With DFT-PBEsol, we obtain for NaCl-type ZnTe a heat of formation of -0.16 eV per atom. As measured, ZnTe (zincblende (B3), F-43m) has a formation enthalpy of -120 kJ/mol (298 K).

Calculations on tetragonal Li2RaGeSe4 (I-42m) with r2SCAN+D3(BJ)-ATM (remark: without LO-TO splitting) yield a highest optical phonon frequency at Γ of 298 cm^-1.